With LDA, we obtain for oxygen-deficient Al-doped rutile TiO2 (2 Ti-site Al and 1 O vacancy in 8 f.u.) (lowest arrangement found, (101) film strained 50% of the way to the lattice of RuO2, space group P1) (remark: not checked against measurements; the film keeps a shear from its dopants' order) a strain imposed on the film's plane through the basal lattice constant (positive if tensile) of -0.82 % and a strain imposed on the film's plane through lattice constant c (positive if tensile) of 2.57 %.